First-principles data

We ran DFT-PBEsol on Ni3Sb2PCl [C2, monoclinic] (uniaxial [001] strain of -3%) and found that its longest distance from Ni to its first shell of neighbours is 2.322 Å and its mean transverse strain is 1.107 %.
We ran DFT-PBEsol on MnFe2Ni9 [Cmmm, orthorhombic] ((001) in-plane biaxial strain of -0.5%) and found that its longest distance from Ni to its first shell of neighbours is 2.491 Å and its strain normal to the (001) plane is 0.579 %.
We ran DFT-PBEsol on Fe3NiP4 [Pm, monoclinic] (uniaxial [100] strain of +1.5%) and found that its longest distance from Ni to its first shell of neighbours is 2.735 Å and its mean transverse strain is -0.377 %.
When FeB-type YNi ((100) in-plane biaxial strain of +2.25%) is calculated with DFT-PBEsol, the longest distance from Ni to its first shell of neighbours is 2.537 Å and the strain normal to the (100) plane is -2.809 %.